[HSE06] zinc-blende ZnSe (F-43m), P on Se's site, in its lowest form at each charge (remark: a charge isn't stable at this strain; not checked against measurements): CTL (0/-1) referenced to the valence band edge, cell volume changed hydrostatically by +1.5% = 0.366 eV, thermodynamic transition level 0/-1 above the valence band edge for +2% biaxial strain on (001), in the most stable defect orientation = 0.322 eV, defect level E(0/-1) − E_v in the most stable orientation, uniaxially stressed along [110] to +1% strain = 0.347 eV
[HSE06] MgO (magnesium oxide) (No. 225), Sc incorporated on the Mg sublattice paired with Li incorporated on the Mg sublattice (Sc_Mg–Li_Mg), in its lowest form at each charge (remark: the supercell may bias an open shell's anisotropy; not checked against measurements): CTL (+1/0) referenced to the valence band edge, cell volume changed hydrostatically by +1.5% = 0.039 eV, thermodynamic transition level +1/0 above the valence band edge for +2% biaxial strain on (001), in the most stable defect orientation = 0.038 eV